Calculated properties

Compound  Space group  Case  Method  Workfunction [eV]
InPt2La  P63/mmc  (10-10) surface, outermost layer LaPt2, subsurface LaPt2  DFT (r2SCAN)  3.3
In4Pt3Sr2  P-62m  (21-30) surface, outermost layer 2 Sr (out of Sr2Pt), subsurface Pt, In (out of SrPtIn), Pt (out of SrPtIn), In, Pt, In, In (out of PtIn), PtIn (out of PtIn2), In, In, 2 In, Pt and Sr  DFT (r2SCAN)  3.1
B27 TiSi  -  (001) surface, outermost layer Ti, subsurface Si  DFT (r2SCAN)  4.0
TiV3N4  Pm-3m  (110) surface, ending in V2N2 over TiVN2  DFT (r2SCAN)  3.6